[r2SCAN meta-GGA] RuAg3Sr2O6 in C2/m: Ru quadrupolar coupling constant CQ (absolute value) = 40.9 MHz, highest zero-field quadrupole resonance frequency of the Ru nuclei = 12.3 MHz
[r2SCAN meta-GGA] K4LiCu3F12 in Im-3m: Li quadrupolar coupling constant CQ (absolute value) = 0.065 MHz, highest zero-field quadrupole resonance frequency of the Li nuclei = 0.033 MHz, electric field gradient Vzz at Cu = -15.9 ×10²¹ V/m², EFG asymmetry (Cu) = 0.57, Cu quadrupolar coupling constant CQ (absolute value) = 84.4 MHz, highest zero-field quadrupole resonance frequency of the Cu nuclei = 44.4 MHz
[r2SCAN meta-GGA] RuMoP2 in P6_3/mmc: Ru quadrupolar coupling constant CQ (absolute value) = 16.1 MHz, highest zero-field quadrupole resonance frequency of the Ru nuclei = 4.84 MHz, electric field gradient Vzz at P = 0.72 ×10²¹ V/m², EFG asymmetry (P) = 0.00
[r²SCAN+rVV10] C10H12N8S2Zn in C2/c: S quadrupolar coupling constant CQ (absolute value) = 33.9 MHz, highest zero-field quadrupole resonance frequency of the S nuclei = 17.0 MHz